Simulation summary

At the DFT (PBEsol) level, the (11-20) Pb3S2Se surface (space group P-3m1) (4.2 Å slab) shows a γ_surf of 0.26 J/m2.
At the MACE-MPA-0 (machine-learned potential) level, Cd4Se3S (space group P-43m) shows a compression modulus of 41 GPa.
At the PET-OMat-S+D3(BJ) (machine-learned potential) level, Cd2STe (space group P-4m2) shows a G_Hill of 13.24 GPa, a VRH-averaged elastic modulus E of 36.37 GPa, an elastic tensor component C11 of 74.15 GPa, an elastic tensor component C12 of 30.47 GPa, an elastic tensor component C13 of 41.28 GPa and an elastic tensor component C33 of 57.63 GPa.
At the DFT (PBEsol) level, the (100) surface of YTiGe (space group P4/nmm) (10.0 Å film) shows a γ_surf of 1.73 J/m2.
According to DFT (PBEsol), the (110) rutile WO2 surface (space group P42/mnm) (14.0 Å slab) has a theoretical energy gap of 0.00 eV.
According to CHGNet 0.3.0+D3(BJ) (machine-learned potential), a 2D sheet of MoSSe (space group Pnma) (3-layer) has a cleaving energy of 0.52 J/m2.
At the PET-OMat-S (machine-learned potential) level, V2Te3 (space group R-3) shows an enthalpy of formation of -0.31 eV atom⁻¹.
According to MACE-MPA-0 (machine-learned potential), a neutral O vacancy in Si2N2O (space group Cmc21) (30-atom cell, from the pure elements) has an E_form of 6.12 eV.
According to r2SCAN+D3(BJ), a 2D sheet of InS (space group P-6m2) (1 monolayer) has an ionisation energy of 6.70 eV.
At the DFT (PBE) level, the (11-20) surface of MoRuN2 (space group P63/mmc) (5.8 Å film) shows a mean density of states in a window of roughly ±0.2 eV centred on EF of 0.627 states/eV per atom.
At the HSE06+D3(BJ) level, the (11-20) MgZnO2 surface (space group P3m1) (9.9 Å slab) shows a theoretical energy gap of 3.67 eV. Experimentally, Mg0.5Zn0.5O (alloy) has a band gap of 4.5 eV (film).
At the PBE+D3(BJ) level, HfZrTaS6 (space group Cm) shows a mean density of states in a window of roughly ±0.2 eV centred on EF of 0.306 states/eV per atom.
At the SevenNet-0 (machine-learned potential) level, the (100) YInN2 surface (space group P4/nmm) (6.9 Å slab) shows a γ_surf of 1.43 J/m2.
According to DFT (PBEsol), Zr substituting for Ti (15-fold site) in Ti5Ge3 (space group P63/mcm) (1 in 20) has a mean density of states in a window of roughly ±0.4 eV centred on EF of 0.721 states/eV per atom.
According to DFT-LDA, a 2D sheet of gamma-InSe (2-layer) has an electron band mass of 0.14 mₑ.
At the PBE+D3(BJ) level, a 2D sheet of Hf2ZrS6 (space group C2/m) (2-layer) shows a hole effective mass mh* harmonically averaged over directions of 0.261 mₑ.